RhSbSe [P2₁3, no. 198] by derived from a search for surface states (r²SCAN) -> fraction of the bulk semilocal band gap retained at the surface 41 %
Sc6TcPd5 [Cmmm], neutral Sc vacancy, Sc-rich by PBEsol -> formation energy 2.9 eV
GaLa₂N [Cmcm, no. 63], (0 0 1) surface plane by r2SCAN -> surface energy per unit area 0.7 J/m^2
ReHfSi [P-62m, no. 189] by r2SCAN -> modulus of rigidity 148 GPa, modulus of elasticity in tension 366 GPa
Al₂Fe₃Si₄ [Cmcm, no. 63], (1 1 4) surface plane, no spin by r2SCAN -> surface energy per unit area 2.0 J/m^2
In₄CdSb₄Se [R3m, no. 160], (11-20) surface plane by r²SCAN+rVV10 -> ionization potential (IP) 4.9 eV
SnMgCu₂Se₄ [I-4, no. 82] by HSE06 -> calculated lowest direct bandgap 1.10 eV, density 5.01 g/cm³, energy relative to competing phases -2 meV atom⁻¹; vs experimental value: SnMgCu2Se4 (tetragonal, I-42m): density = 5.197 g/cm³ (polycrystal, calculated from X-ray cell)
BiNiHo [F-43m, no. 216] by r2SCAN -> density 10.92 g/cm³, energy relative to competing phases -49 meV atom⁻¹
Ir₃Ti₅ [P4/mmm, no. 123], neutral Ir vacancy, Ir-rich by r2SCAN -> formation energy 1.6 eV
AcIn3Al8Sb12 [P1] by HSEsol -> formation energy per atom -0.3 eV atom⁻¹
matlockite-type CaClF by TDDFT on the F centre (PBE0, in an embedded cluster) -> mean F-center absorption energy (TDDFT) 3.02 eV, lowest F-center absorption energy (TDDFT) 2.836 eV, F-band splitting from TDDFT 0.56 eV
ordered Ta₀.₅Nb₀.₅C [R-3m, no. 166] by PBEsol -> density 11.26 g/cm³, energy relative to competing phases 15 meV atom⁻¹, DOS at the Fermi level 0.34 per eV per atom
orthorhombic Ta₂Bi₂CaO₉ by r²SCAN+rVV10 -> density 8.72 g/cm³, energy relative to competing phases -31 meV atom⁻¹, cohesive energy (E_coh) 6.18 eV atom⁻¹
HoAsSe [Pnma, no. 62] by r2SCAN -> formation energy per atom -1.7 eV atom⁻¹
ScSbO₄ [P2/c, no. 13] by r2SCAN -> mean atomic volume 12 Å³/atom
Ba2NiUO6 [Fm-3m] by r2SCAN -> density 7.66 g/cm³, energy relative to competing phases -13 meV atom⁻¹, cohesive energy (E_coh) 6.07 eV atom⁻¹